Simulation summary

Calculations on outward diffusion of B at the Si-terminated tetragonal MoSi2(112) surface (1.2 B atoms/nm², from its most stable site 2.15 to 4.3 Å deep to that up to 2.15 Å deep) with r2SCAN+rVV10 on rescaled rev-vdW-DF2 geometries (remark: not checked against measurements; a lower route may have been missed) yield an overall barrier (without zero-point energy) of 1.38 eV.

With r2SCAN+rVV10, we obtain for a surface Ru atom (bonded to 9 Ru, and to C of the adsorbate; level with the adsorbate-free surface's top heavy atom; one of 6 alike) beside reacted InMe3 (split into CH3In (on Ru) and 2 × CH3 (on Ru)) on clean Ru(0001) (adsorption density 0.99 nm⁻²) (remark: other products may be lower) a shortest bond length Ru-Ru of 2.58 Å, a longest bond length Ru-Ru of 2.73 Å and a bond length Ru-C (to the adsorbate) of 2.29 Å.